DFT results

According to r2SCAN ΔSCF on HSE06 geometries, an O atom (bonded to 2 Zn at 1.99 to 2.04 Å, 1 Hf at 2.12 Å and 1 In at 2.22 Å; 2.8 Å from the defect's centre; 1.1 Å into the amorphous In3GaZn2O8 from the interface) at an O vacancy with added NH (charge 0; 0.1 Å into the amorphous In3GaZn2O8 from the interface) in a stack of amorphous HfO2 on amorphous In3GaZn2O8 (remark: atoms' shifts narrowly missed their lab check; one small model of the interface; a lower structure may be missing) has an O 1s binding energy shift relative to the average inside the defect-free amorphous In<sub>3</sub>GaZn<sub>2</sub>O<sub>8</sub> of -0.46 eV.

At the r2SCAN ΔSCF on r2SCAN+rVV10 geometries level, an O atom (bonded to O, and to O of the surface) of intact adsorbed O3 on clean (001)-oriented monoclinic HfO<sub>2</sub> surface (areal coverage of 0.95 per square nanometer) (remark: not checked against measurements; the surface is metastable, as it has a lower form; at best metastable, as a reacted form is lower; a bond of the surface opens; less sure, as electrons probably drifted into a level that the hole pulls down) shows an O 1s core-electron binding energy shift (ΔCEBE) relative to O bound to O in an isolated O<sub>3</sub> molecule of -0.99 eV and a final-state contribution to the O 1s core-level shift relative to O bonded to O in gas-phase O<sub>3</sub> of -2.41 eV.

At the PBEsol ΔSCF on HSE06 geometries level, an O atom (bonded to 1 P at 1.61 Å and 1 Si at 1.64 Å with an angle of 140°; bonded to the added P; 0.8 Å into the amorphous SiO2 from the interface) at a Ge dangling bond (backed by two Ge and one O) with P in place of the Ge (charge 0; 0.6 Å into the Ge from the interface) in a stack of SiO<sub>2</sub> on (001) germanium (remark: atoms' shifts narrowly missed their lab check; one small model of the interface) shows an O 1s binding energy shift relative to the average inside the defect-free amorphous SiO<sub>2</sub> of -0.40 eV, an initial-state (IS) core-level shift ΔE<sub>IS</sub> of O 1s, with the mean binding energy inside the defect-free amorphous SiO<sub>2</sub> taken as zero of 0.94 eV and a final-state contribution to the O 1s core-level shift relative to the mean line inside defect-free amorphous SiO<sub>2</sub> of -1.34 eV.

At the HSE06 ΔSCF on r2SCAN geometries level, an O atom (neighbours Ga at 1.93 Å (which has 3 O), Zn at 2.06 Å (5 O), In at 2.11 Å (6 O), In at 2.30 Å (6 O); 3.07 Å from the defect) at an O vacancy (charge 0; the missing O was bonded to 1 In, 1 Ga and 1 Zn; nearest metals Ga at 1.7 Å, Zn at 1.9 Å, In at 2.4 Å, Zn at 3.0 Å and Zn at 3.5 Å) in amorphous 4:2:3 indium-gallium-zinc oxide (remark: not checked against measurements; a learned potential made the glass) shows an O 1s core-level shift (CLS) from the mean O binding energy in the pristine film of -0.33 eV.

At the r2SCAN ΔSCF level, Ga at the In position neighboring W at the In position (Ga<sub>In</sub>–W<sub>In</sub>) in bixbyite In<sub>2</sub>O<sub>3</sub> in Ia-3, cubic (charge +3, on the In site with 6 O at 2.13 to 2.23 Å, atom: O with 1 Ga at 2.05 Å, 1 W at 2.10 Å, 2 In at 2.30 to 2.35 Å and 1 O at 2.56 Å, 2.1 Å from the defect) (remark: such values missed their lab check) shows an O 1s core-level shift relative to the perfect crystal of 1.41 eV, an initial-state contribution to the O 1s core-level shift relative to the perfect crystal of 1.49 eV and a final-state relaxation contribution to the O 1s BE shift from the perfect-lattice value of -0.08 eV.

At the LAK ΔSCF on r2SCAN geometries level, an O atom (neighbours Zn at 1.88 Å (which has 3 O), Zn at 1.99 Å (4 O), In at 2.25 Å (6 O), In at 2.53 Å (5 O); 2.4 Å from the defect) at an O vacancy (charge +2; the missing O was bonded to 1 Ga and 3 Zn; nearest metals Zn at 2.1 Å, Zn at 2.3 Å, Ga at 2.9 Å, Zn at 2.9 Å and Zn at 3.4 Å) in amorphous 1:1:2 indium-gallium-zinc oxide (remark: not checked against measurements; a learned potential made the glass; without the cell's charged background, about 0.2 eV higher per unit of positive charge) shows an O 1s core-level shift (CLS) from the mean O binding energy in the pristine film of 0.55 eV.

According to r2SCAN ΔSCF, an O atom (neighbours Ga at 1.82 Å (which has 4 O), Zn at 1.98 Å (4 O), Zn at 1.99 Å (4 O); 2.93 Å from the defect) at an O vacancy with one H 3.8 Å away (charge -1; as H on metal; the missing O was bonded to 1 In, 1 Ga and 2 Zn; the metals nearest to the vacant site are Zn at 1.6 Å, In at 1.6 Å, Zn at 2.1 Å, Zn at 2.4 Å and Ga at 2.9 Å) in amorphous 1:1:4 indium-gallium-zinc oxide (remark: not checked against measurements; a learned potential made the glass; it may ionize in a larger cell; metals trap two of the electrons, and in HSE06 such forms are almost never as stable as charge +1; without the cell's charged background, about 0.2 eV higher per unit of positive charge) has an O 1s core-level shift (CLS) from the mean O binding energy in the pristine film of 0.19 eV.

At the r2SCAN ΔSCF level, an O atom (neighbours Zn at 2.00 Å (which has 4 O), In at 2.10 Å (6 O), In at 2.12 Å (5 O); 3.22 Å from the defect) at an O vacancy holding one H (charge +1; as H on metal; the missing O was bonded to 3 In and 1 Zn; nearest metals In at 2.1 Å, In at 2.2 Å, In at 2.6 Å, Zn at 3.3 Å and In at 3.4 Å) in In-Zn-O in the amorphous phase (In:Zn at. ratio 5:1) (remark: not checked against measurements; a learned potential made the glass; without the cell's charged background, about 0.2 eV higher per unit of positive charge) shows an O 1s core-level shift (CLS) from the mean O binding energy in the pristine film of 0.00 eV.

At the r2SCAN ΔSCF on r2SCAN+rVV10 geometries level, an O atom (in HORu; bonded to H and Ru; accepting an H bond from O) of the adsorbed product of the step O-Ru(EtCp)* + H2O + H2O → O-Ru(OH)* + EtCpH + H2O (earlier: Ru(EtCp)(dmpd) binds at O-H and loses dmpd as Hdmpd; dmpd = 2,4-dimethylpentadienyl) on hydroxylated α-cristobalite SiO<sub>2</sub>(101) (single silanols, 4.9 OH/nm²) (areal coverage of 0.61 per square nanometer) (remark: not checked against measurements; the product may have lower forms) shows a XPS chemical shift of O 1s vs. O bonded to 2 H in H<sub>2</sub>O(g) of -2.12 eV, an initial-state term of ΔE<sub>B</sub>(O 1s) relative to O attached to 2 H in H<sub>2</sub>O gas of 0.74 eV and a final-state term of ΔBE(O 1s) vs. gas-phase H<sub>2</sub>O (reference O bonded to 2 H) of -2.86 eV.

According to HSE06 ΔSCF on r2SCAN geometries, Al at the Y position neighboring Si at the Y position (Al<sub>Y</sub>–Si<sub>Y</sub>) in cubic Y<sub>2</sub>O<sub>3</sub> (charge -1, on the Y site with 6 O at 2.28 Å and the Y site with 6 O at 2.25 to 2.33 Å, atom: O with 1 Al at 1.79 Å and 2 Y at 2.26 to 2.40 Å, 1.8 Å from the defect) (remark: such values missed their lab check) has an O 1s core-level shift relative to the perfect crystal of -0.91 eV.

At the r2SCAN ΔSCF level, an O atom (neighbours Ga at 1.80 Å (which has 4 O), Zn at 1.95 Å (4 O), Zn at 1.98 Å (4 O); 3.4 Å from the defect) at an O vacancy (charge 0; the missing O was bonded to 2 Ga and 1 Zn; nearest metals Ga at 1.5 Å, Ga at 1.7 Å, Zn at 2.5 Å, Ga at 3.5 Å and Ga at 3.8 Å) in Ga-Zn-O in the amorphous phase (Ga:Zn at. ratio 1:1) (remark: not checked against measurements; a learned potential made the glass) shows an O 1s core-level shift (CLS) from the mean O binding energy in the pristine film of -0.05 eV.

At the r2SCAN ΔSCF level, an O atom (neighbours Ga at 1.84 Å (which has 4 O), Zn at 1.91 Å (4 O), Zn at 2.07 Å (4 O); 2.6 Å from the defect) at interstitial H (charge -1; as H on metal; nearest metals Zn at 1.6 Å, Zn at 1.8 Å, Ga at 2.5 Å, Zn at 3.1 Å and Zn at 3.3 Å) in amorphous 1:3:6 indium-gallium-zinc oxide (remark: not checked against measurements; a learned potential made the glass; usually not the lowest form at this charge; without the cell's charged background, about 0.2 eV higher per unit of positive charge) shows an O 1s core-level shift (CLS) from the mean O binding energy in the pristine film of -0.46 eV.

According to r2SCAN ΔSCF on HSE06 geometries, an O atom (bonded to 2 Si at 1.61 to 1.63 Å with an angle of 152°; 3.2 Å from the defect's centre; 0.4 Å into the amorphous SiO2 from the interface) at a regular Si-Si bond with added H (charge +1; 0.1 Å into the Si from the interface) in a stack of SiO<sub>2</sub> on (001) silicon (remark: atoms' shifts narrowly missed their lab check; one small model of the interface; the passivant doesn't stay bonded at the defect; the named bond stays whole, and another breaks) has an O 1s core-level shift relative to the same atom in the defect-free structure of 0.75 eV.

According to r2SCAN ΔSCF on HSE06+D3(BJ) geometries, an O atom (bonded to 4 Hf at 2.06 to 2.44 Å; 4.2 Å from the defect's centre; 4.1 Å into the amorphous HfO2 from the other interface) at an O vacancy (charge +2; 6.2 Å into the amorphous HfO2 from the interface) in a stack of non-crystalline HfO<sub>2</sub> on top of a single WS<sub>2</sub> monolayer (remark: atoms' shifts narrowly missed their lab check; one small model of the interface; includes a wider rearrangement of the stack) has an O 1s binding energy shift relative to the average inside the defect-free amorphous HfO<sub>2</sub> of 0.63 eV.

At the PBEsol ΔSCF on HSE06 geometries level, an O atom (bonded to 2 Si at 1.61 to 1.70 Å with an angle of 160°; 1.7 Å from the defect's centre; at the Si/SiO2 interface at the channel's lower face) at a Si dangling bond (backed by two Si and one O) (charge -1; 0.1 Å into the Si from the Si/SiO2 interface at the channel's lower face) in a stack of ZrO2/SiO2 on Si(001) (remark: atoms' shifts narrowly missed their lab check; one small model of the interface) shows an O 1s XPS peak shift on the binding-energy scale, measured from the mean position inside the defect-free amorphous SiO<sub>2</sub> covering the top of the channel of -2.02 eV, an initial-state ΔE<sub>B</sub> of O 1s relative to the mean line in amorphous SiO<sub>2</sub> on the channel's upper surface without the defect of -0.81 eV and a final-state part of the O 1s CLS referenced to the defect-free amorphous SiO<sub>2</sub> mean line on the channel's upper face of -1.21 eV.

According to PBEsol ΔSCF on r2SCAN+rVV10 geometries, an O atom (in CO2; bonded to C, and to Si of the surface) of reacted CO2 (inserted into a surface Si-Si bond) on Si(100)-(2×1), with one F on each dimer atom (coverage 0.85 per nm²) (remark: not checked against measurements; other products may be lower) has a ΔBE(O 1s) vs. O bonded to C in CO<sub>2</sub>(g) of -3.04 eV.

At the r2SCAN ΔSCF on HSE06 geometries level, an O atom (bonded to 4 Al at 1.77 to 2.15 Å; 4.8 Å from the defect's centre; 5.0 Å into the amorphous Al2O3 from the interface) at an O vacancy (charge +2; 0.8 Å into the amorphous Al2O3 from the interface) in a stack of Al2O3 on cation-terminated In0.5Ga0.5As(001) (remark: atoms' shifts narrowly missed their lab check; one small model of the interface; the alloy is an ordered stand-in; atoms move off their sites) shows an O 1s core-level shift relative to the same atom in the defect-free structure of 1.30 eV.

According to PBEsol ΔSCF on HSE06 geometries, an O atom (bonded to 1 H at 0.96 Å and 1 Si at 1.61 Å with an angle of 117°; bonded to the added H; 1.8 Å into the amorphous SiO2 from the interface) at interstitial H (charge +1; 2.3 Å into the amorphous SiO2 from the interface) in a stack of Al<sub>2</sub>O<sub>3</sub> on SiO<sub>2</sub> (both amorphous) (remark: atoms' shifts narrowly missed their lab check; one small model of the interface; includes a wider rearrangement of the stack; includes this model's interface dipole) has an O 1s binding energy shift relative to the average inside the defect-free amorphous Al<sub>2</sub>O<sub>3</sub> of 0.86 eV, an initial-state (IS) core-level shift ΔE<sub>IS</sub> of O 1s, with the mean binding energy inside the defect-free amorphous Al<sub>2</sub>O<sub>3</sub> taken as zero of 0.15 eV and a final-state contribution to the O 1s core-level shift relative to the mean line inside defect-free amorphous Al<sub>2</sub>O<sub>3</sub> of 0.71 eV.

According to r2SCAN ΔSCF, an O atom (neighbours Zn at 1.90 Å (which has 4 O), Zn at 1.92 Å (3 O), In at 2.22 Å (5 O), Zn at 2.27 Å (5 O); 3.02 Å from the defect) at interstitial H (charge -1; as H on metal; nearest metals Zn at 1.6 Å, Zn at 1.6 Å, In at 2.9 Å, In at 2.9 Å and In at 3.2 Å) in amorphous In-Zn oxide (In:Zn = 1:1) (remark: not checked against measurements; a learned potential made the glass; usually not the lowest form at this charge; includes a lasting rearrangement of the glass; without the cell's charged background, about 0.2 eV higher per unit of positive charge) has an O 1s core-level shift (CLS) from the mean O binding energy in the pristine film of -0.12 eV.

At the LAK ΔSCF on r2SCAN geometries level, an O atom (neighbours Zn at 1.92 Å (which has 3 O), Zn at 1.94 Å (4 O), Zn at 2.00 Å (4 O), In at 2.10 Å (5 O); 3.43 Å from the defect) at interstitial H (charge -1; as H on metal; nearest metals Zn at 1.6 Å, Zn at 1.9 Å, In at 2.0 Å, Zn at 2.2 Å and In at 3.4 Å) in amorphous In-Ga-Zn oxide (In:Ga:Zn = 5:1:6) (remark: not checked against measurements; a learned potential made the glass; usually not the lowest form at this charge; without the cell's charged background, about 0.2 eV higher per unit of positive charge) shows an O 1s core-level shift (CLS) from the mean O binding energy in the pristine film of 0.82 eV.

At the HSE06 ΔSCF on r2SCAN geometries level, an O atom (neighbours Zn at 1.91 Å (which has 4 O), Zn at 1.99 Å (4 O), Zn at 2.02 Å (5 O), Zn at 2.03 Å (4 O); 3.3 Å from the defect) at an O vacancy (charge 0; the missing O was bonded to 2 Ga and 1 Zn; nearest metals Ga at 1.3 Å, Ga at 1.5 Å, Zn at 2.6 Å, Zn at 3.1 Å and Zn at 3.1 Å) in Ga-Zn-O in the amorphous phase (Ga:Zn at. ratio 1:5) (remark: not checked against measurements; a learned potential made the glass) shows an O 1s core-level shift (CLS) from the mean O binding energy in the pristine film of -0.26 eV.

According to HSE06 ΔSCF on r2SCAN geometries, an O atom (of a hydroxyl; neighbours Zn at 2.15 Å (which has 4 O), In at 2.22 Å (6 O), Zn at 2.33 Å (5 O); H at 0.968 Å; 0.97 Å from the defect) at interstitial H (charge -1; as a hydroxyl; nearest metals Zn at 2.5 Å, Zn at 2.8 Å, In at 2.8 Å, In at 2.8 Å and Zn at 2.8 Å) in amorphous 5:1:3 indium-gallium-zinc oxide (remark: a learned potential made the glass; it may ionize in a larger cell; metals trap two of the electrons, and in HSE06 such forms are almost never as stable as charge +1; includes a lasting rearrangement of the glass; without the cell's charged background, about 0.2 eV higher per unit of positive charge) has an O 1s core-level shift (CLS) from the mean O binding energy in the pristine film of 1.14 eV.

According to LAK ΔSCF on r2SCAN geometries, an O atom (of a hydroxyl; neighbours Zn at 1.98 Å (which has 4 O), In at 2.09 Å (5 O), In at 2.52 Å (6 O); H at 0.977 Å; 0.98 Å from the defect) at interstitial H (charge -1; as a hydroxyl; nearest metals In at 2.4 Å, In at 2.5 Å, In at 2.6 Å, Zn at 2.6 Å and In at 2.9 Å) in In-Zn-O in the amorphous phase (In:Zn at. ratio 2:1) (remark: a learned potential made the glass; the structure isn't a minimum in HSE06; it may ionize in a larger cell; metals trap two of the electrons, and in HSE06 such forms are almost never as stable as charge +1; includes a lasting rearrangement of the glass; without the cell's charged background, about 0.2 eV higher per unit of positive charge) has an O 1s core-level shift (CLS) from the mean O binding energy in the pristine film of 1.46 eV.

At the HSE06 ΔSCF on r2SCAN geometries level, an O atom (neighbours Ga at 1.77 Å (which has 4 O), Ga at 1.85 Å (3 O), Zn at 2.20 Å (5 O); 3.14 Å from the defect) at an O vacancy (charge 0; the missing O was bonded to 2 Ga and 2 Zn; nearest metals Ga at 1.6 Å, Ga at 1.8 Å, Zn at 2.5 Å, Zn at 2.6 Å and Zn at 2.8 Å) in Ga-Zn-O in the amorphous phase (Ga:Zn at. ratio 2:1) (remark: not checked against measurements; a learned potential made the glass) shows an O 1s core-level shift (CLS) from the mean O binding energy in the pristine film of -1.05 eV.